Computed values

Formula & Symmetry & System & Functional & Remark & Result \\
\hline
GaN(10-10), with one F on each top Ga and one H on each top N & - & etch step *Ga + *NH + HCl(g) + H2O(g) → *Ga-Cl + *NH-H + H2O(g) (HCl splitting its H-Cl bond over Ga and NH, with H2O as the proton's relay), 0.99 nm² cell & transition-state theory on RPBE//r2SCAN+rVV10 & not checked against measurements; a barrierless path may exist & log10 k (k in s⁻¹, reaction from the adsorbed state, 25 °C) -27.2; log10 k (k in s⁻¹, reaction from the adsorbed state, 250 °C) -11.2 \\
the gas-phase ion-pair formation e⁻ + Fe(dmbd)(CO)3 → Fe(CO)3⁻ + dmbd⁺ + e⁻ & - & dmbd: 2,3-dimethylbutadiene & r2SCAN-D4//ωB97X-D3(BJ) & not checked against measurements; the double hybrid and the other functionals disagree; a ground state's spin is unsure & thermochemical reaction threshold ΔE(0 K) 9.02 eV \\
SrTiO3-based perovskite alloy with 1 Ba on the Sr sublattice and 1 Hf on the Ti sublattice per 8 formula units & - & one quasi-random cell, stress-free, space group R3, pseudocubic axes a ≤ b ≤ c & LDA & not checked against measurements; the cell is polar, so this may be a frozen ferroelectric's response; omits the quantum motion that keeps real SrTiO3 non-polar; includes local shifts around the defects & ionic polarization calculated from formal charges 13.8 μC cm⁻² \\
rutile titanium(IV) oxide & - & osmium atom occupying a titanium lattice site, charge +2, spin 1, about C2h symmetry, nucleus: Ti with 6 O at 1.92 to 2.01 Å, 3.6 Å from the atom with the most spin, mean of 2 alike & HSE & not checked against measurements & quadrupole coupling constant eQV_zz/h for titanium-47 -20.5 MHz; quadrupole asymmetry parameter 0.59 \\
SrO-terminated tetragonal SrTiO3(001), hydroxylated, bearing 3.3 μ2-OH between Sr pairs and 3.3 lattice OH per nm² & - & etch step *Sr + *OH + HF(g) + HF(g) → *Sr-F + HF(g) + H2O(g) (HF turning OH into H2O, with a second HF as the proton's relay, with its F going to Sr), cell area 1.21 nm² & ωB97M-V//r2SCAN+rVV10 & not checked against measurements; a better way to the gas may need less; no saddle was found; other bonds change too; the surface is metastable, as it has a lower form & effective barrier including desorption, defined as the largest rise from any state to a later state 2.80 eV \\
gas-phase addition WOF4 + SiCl(CH3)3 → W(Si(CH3)3(O))ClF4 & - & - & ωB97X-D3(BJ) & - & Hirshfeld stockholder charge of the first reactant's tungsten atom 1.01 e; reacting Si-Cl bond distance in reactant 2 2.08 angstrom; Mayer bond index for the Si-Cl bond that reacts in the second reactant 1.09; Hirshfeld charge at the Si center of the second reactant 0.39 e \\
tungstenite (tungsten(IV) sulfide) & P6_3/mmc, hexagonal & sulfur vacancy defect complexed with a tantalum atom occupying a tungsten lattice site, 2H polytype, at the measured lattice, charge -1, atom: S with 2 W at 2.38 Å and 1 Ta at 2.41 Å, 2.4 Å from the defect & PBEsol ΔSCF on r2SCAN geometries & such values missed their lab check, which had only other elements & ΔBE(S 2p) vs. defect-free bulk -0.79 eV \\
bare Cu(111) & - & reaction SiH2* → SiH* + H* (further dissociation; following SiH4 → SiH3* + H* and then SiH3* → SiH2* + H*; the grafted Si is bonded to three Cu of the surface), 0.88 nm² cell & transition-state theory on RPBE//r2SCAN+rVV10 & not checked against measurements & log10 of the rate constant in s⁻¹ at 100 °C 10.4; log10 of the rate constant in s⁻¹ at 200 °C 11.0; log10 of the rate constant in s⁻¹ at 300 °C 11.3; log10 of the rate constant in s⁻¹ at 400 °C 11.6 \\
chlorinated monoclinic HfO2(-111), with 9.2 Cl per nm² & - & ligand transfer Cl* + Htfac → tfac* + HCl (tfac = trifluoroacetylacetonate), which hands tfac to a top Hf atom (originally bonded to 4 O and 3 Cl), 1.31 nm² cell & transition-state theory on HSE06-D3(BJ)//r2SCAN+rVV10 & r2SCAN+rVV10 missed its lab check on barriers; a higher saddle may lie on the way; a lower path may exist; includes the strain of a crowded layer & log10 of the gas-surface reaction rate per open site in s⁻¹ at 1 Torr and 150 °C, gas phase as the initial state -10.8; log10 of the gas-surface reaction rate per open site in s⁻¹ at 1 Torr and 250 °C, gas phase as the initial state -8.8; log10 of the gas-surface reaction rate per open site in s⁻¹ at 1 Torr and 350 °C, gas phase as the initial state -7.4; log10 of the surface reaction rate constant in s⁻¹ at 150 °C, from the adsorbed state -4.5; log10 of the surface reaction rate constant in s⁻¹ at 250 °C, from the adsorbed state -1.4; log10 of the surface reaction rate constant in s⁻¹ at 350 °C, from the adsorbed state 0.8 \\
wurtzite AlN & P63mc & Co on Al's site, charge +1, spin 5/2, about C3v symmetry, nucleus: Al with 4 N at 1.88 to 1.92 Å, 3.13 Å from the atom with the most spin, mean of 6 alike & PBEsol on HSE06 geometries & the isotropic part lacks core polarization & ²⁷Al isotropic hyperfine coupling constant 2.24 MHz; ²⁷Al anisotropic hyperfine constant b (A∥ = a + 2b) 0.91 MHz \\
Ge(111) surface with each topmost Ge atom bonded to one H atom & - & etch step (*Ge)SiH2Cl + HCl(g) → *GeH + SiH2Cl2(g) (HCl breaking the last Si-Ge back bond), in-plane cell area of 1.25 nm² & HSE06-D3(BJ)//r2SCAN+rVV10 & r2SCAN+rVV10 missed its lab check on barriers & intrinsic activation barrier (referenced to the adsorbed reactants) 1.52 eV; ΔE‡ measured from the separated reactants 1.28 eV; Ea,rev (from adsorbed products) 1.91 eV \\
substitutional Hf on an Al site near the amorphous HfO2/amorphous Al2O3 interface & - & at a depth of 1.1 Å in amorphous Al2O3 from interface 1, 5-fold coordinated by O & r²SCAN & one site in one model; a metastable level in HSE06; the glass itself may hold the carrier; not converged with the cell's size; the same calculation in HSE06 missed its lab check & thermodynamic transition level ε(0/-1) relative to the valence band maximum of amorphous HfO2 3.80 eV \\
conversion of adsorbed Ir(acac)(CO)2 into Ir(CH3C(O)CC(CH3)O)(CO)2* and H* on Ir(211) pre-covered with 7.7 NH species nm⁻² & - & 1.82 nm² cell, acac: acetylacetonate & rev-vdW-DF2 & this method missed its lab check on clean surfaces' barriers; it may split as it lands; the barrier may be far too high, as the path may not begin at the reactant's lowest pose & activation energy (Ea) relative to the adsorbed reactant state 0.72 eV \\
Co & P63/mmc & under a constant hydrostatic tension of 2 GPa, in shear on (0001) along [1-100], other stresses relaxed, stress and strain counted from the hydrostatic state & GGA-PBEsol & - & relative volume change at 1.4% shear strain 0.0 %; relative volume change at 3.5% shear strain 0.0 %; relative volume change at 7% shear strain 0.2 %; relative volume change at 8.8% shear strain 0.4 %; relative volume change at 9.3% shear strain 0.4 %; relative volume change at 10.5% shear strain 0.6 % \\
diffusion of the O self-interstitial in bulk rock-salt MgO & - & charge 0 & GGA-PBEsol & the same calculation in r2SCAN missed its lab check & migration energy 1.03 eV \\
Au atom occupying an W site in amorphous Ru46W28N26 & - & mean of the per-site values & PBEsol on r2SCAN geometries & not checked against measurements; a learned potential made the glass; only 1 site gave a value; sites were chosen for an easy hop of the host's atom & dopant–vacancy pair binding energy, adjacent W vacancy, positive if attractive -0.91 eV; Ea(vacancy hop) − Ea(W self-hop), from barrier difference minus vacancy binding 0.84 eV \\
third intermediate in the aqueous cleavage of the Zr-O bond of Zr(OSiH3)2(OH)-OSiH3 (a cluster model of a silicate of Zr) by H2O2 (keeping its O-O bond) & - & 3 further explicit waters, etchant at 1 mol/L, a path on which the metal first binds the new group; at this point: with the bond whole and a new group other than water on the metal & B3LYP-D4/C-PCM & - & interatomic distance r(Zr-O) for the bond to the departing group 2.338 angstrom \\
gaseous WCl5(OH) & - & name: pentachloro(hydroxo)tungsten & binary-encounter-Bethe (BEB) theory on G0W0 levels//ωB97X-D3(BJ) & not checked against measurements & rate coefficient for ionization by electron impact (Maxwell–Boltzmann distribution, k_BT_e = 2 eV) 4.5e-16 m³/s; rate coefficient for ionization by electron impact (Maxwell–Boltzmann distribution, k_BT_e = 3 eV) 4.3e-15 m³/s; rate coefficient for ionization by electron impact (Maxwell–Boltzmann distribution, k_BT_e = 5 eV) 3.1e-14 m³/s; rate coefficient for ionization by electron impact (Maxwell–Boltzmann distribution, k_BT_e = 10 eV) 1.7e-13 m³/s \\
α-quartz GeO2 & P3121 & F on O's site, net spin 1 μB at charge 0 and 0 μB at charge -1, in a metastable form at charge 0 & DD-r2SCAN & one charge is never the lowest (negative U); it has rearranged away from the named sites; such values missed their lab check & reorganization energy in charge state 0, from the optimized geometry of charge state -1 2.63 eV; reorganization energy in charge state -1, from the optimized geometry of charge state 0 2.53 eV \\
amorphous SiO2 with a surface OH density of 4.1 nm⁻² & - & band of the Si-O stretch of OH bonded to Si (mixed with the motion of the slab's own bonds; the 2nd highest in wavenumber of 3 such; 2 modes per cell) at the reacting site after the step O-H* + HfCl4 → O-HfCl3* + HCl, simulation cell of 1.5 nm² & GGA-PBEsol & one small patch, and a learned potential made the glass; the product may have lower forms & bond length averaged over the stretching bonds 1.617 angstrom \\
amorphous In-Ga-Zn oxide (In:Ga:Zn = 1:4:1) & - & O atom (bonded to 2 Ga and 1 Zn at 1.82 to 2.00 Å), defect-free, quenched sample 3 & LAK on r2SCAN geometries & such values missed their lab check; a learned potential made the glass & ¹⁷O quadrupole coupling constant (C_Q) 5.51 MHz \\
clean bixbyite Y2O3(111) & - & ligand transfer O* + MoF6 → O-MoF5* + F*, which hands F to a top Y atom (originally bonded to 5 O), cell area 1.94 nm² & RPBE//r2SCAN+rVV10 & not checked against measurements; a higher saddle may lie on the way; its electronic state is in doubt; the barrier may be largely the molecule's release from another site & reverse activation energy 0.84 eV \\
elementary step *SiH3N(C(CH3)(NCH(CH3)2))(CH(CH3)2) → *SiH2N(C(CH3)(NCH(CH3)2))(CH(CH3)2) + *H on the Co/Si termination of CoSi(100) & - & - & rev-vdW-DF2 & this method missed its lab check; a lower, chelated state may have been missed; it probably has a faster way to split & activation energy (Ea) relative to the adsorbed reactant state 0.53 eV \\
O vacancy near the Al2O3/In-terminated InP(001) interface & - & 5.8 Å into the amorphous Al2O3 from interface 2, the lower cation-terminated (001) face of InP against Al2O3, at a site bonded to 3 Al & r²SCAN & one site in one model; shallow levels aren't counted; a nearby site is lower; a lower state of another sort isn't counted; a lower structure may be missing & equilibrium charge state with EF = E_VBM of InP 2 e; thermodynamically stable charge state at EF = E_CBM in InP 0.00 e \\